{"formula": "Ba2InNbO6", "sg": "P4/mmm", "case": "+2% biaxial strain in the (001) plane", "xc": "SevenNet-l3i5 (machine-learned potential)", "total energy per atom referenced to zero strain [meV per atom]": 10.03, "average in-plane normal stress (+ tensile, − compressive) [GPa]": 5.181}
{"formula": "Ta2CrC3", "sg": "Immm", "case": "+2% biaxial strain in the (001) plane", "xc": "MACE-MPA-0 (machine-learned potential)", "total energy per atom referenced to zero strain [meV per atom]": 13.09, "average in-plane normal stress (+ tensile, − compressive) [GPa]": 9.889}
{"formula": "CuGaW2O8", "sg": "P2", "case": "-0.75% biaxial strain in the (100) plane", "xc": "CHGNet 0.3.0 (machine-learned potential)", "total energy per atom referenced to zero strain [meV per atom]": 0.701, "average in-plane normal stress (+ tensile, − compressive) [GPa]": -1.343}
{"formula": "bcc tantalum", "case": "+4.5% biaxial strain in the (110) plane, other dimensions held", "xc": "PET-OMat-S (machine-learned potential)", "total energy per atom referenced to zero strain [meV per atom]": 82.92, "average in-plane normal stress (+ tensile, − compressive) [GPa]": 14.73}
{"formula": "InGa7P5As3", "sg": "Cm", "case": "+2% uniaxial strain along [010]", "xc": "MACE-MPA-0 (machine-learned potential)", "total energy per atom referenced to zero strain [meV per atom]": 2.808, "uniaxial stress (tension positive) [GPa]": 1.973}
{"formula": "Pb2SnSeTe2", "sg": "Cm", "case": "-2.25% biaxial strain in the (100) plane", "xc": "GGA-PBEsol", "total energy per atom referenced to zero strain [meV per atom]": 5.984, "average in-plane normal stress (+ tensile, − compressive) [GPa]": -1.363}
{"formula": "rock-salt AgF", "sg": "Fm-3m", "case": "+1.2% uniaxial strain along [001]", "xc": "optB88-vdW", "total energy per atom referenced to zero strain [meV per atom]": 0.241, "uniaxial stress (tension positive) [GPa]": 0.469}
{"formula": "PdSn", "sg": "Pnma", "case": "+2% biaxial strain in the (100) plane, other dimensions held", "xc": "r²SCAN", "remark": "doubtful", "total energy per atom referenced to zero strain [meV per atom]": 10.02}
{"formula": "Ti4V3N7", "sg": "C2/m", "case": "+2% uniaxial strain along [100]", "xc": "GFN1-xTB (tight binding)", "total energy per atom referenced to zero strain [meV per atom]": 2.179, "uniaxial stress (tension positive) [GPa]": 4.635}
{"formula": "NaCl-type tin selenide", "case": "+1.2% biaxial strain in the (110) plane", "xc": "rSCAN", "total energy per atom referenced to zero strain [meV per atom]": 2.397, "average in-plane normal stress (+ tensile, − compressive) [GPa]": 1.192}
{"formula": "Sb2Se2Te", "sg": "R-3m", "case": "+2% biaxial strain in the (0001) plane, other dimensions held", "xc": "PBE+D3(BJ)", "total energy per atom referenced to zero strain [meV per atom]": 7.318, "average in-plane normal stress (+ tensile, − compressive) [GPa]": 2.051}
{"formula": "MoFeGa2Ge2", "sg": "P-4m2", "case": "+0.8% uniaxial strain along [100]", "xc": "PET-OMat-S (machine-learned potential)", "total energy per atom referenced to zero strain [meV per atom]": 0.200, "uniaxial stress (tension positive) [GPa]": 0.444}